GaN [P63mc], Y on Ga's site at the I1 stacking fault on (0001), charge 0 | r2SCAN (remark: not checked against measurements) | segregation energy (on the site nearest the fault plane, negative if bound) 0.004 eV | segregation energy (on the lowest site near the fault, negative if bound) 0.003 eV | change in the fault energy per 1% of sites (estimated for a dilute random solution) 3.6 mJ/m²
AlAs [F-43m], In on Al's site at the antiphase boundary on (110), after sliding sideways from the ideal structure, charge 0 | r2SCAN (remark: not checked against measurements; the reference site may not be converged) | segregation energy (on the site nearest the fault plane, negative if bound) -0.287 eV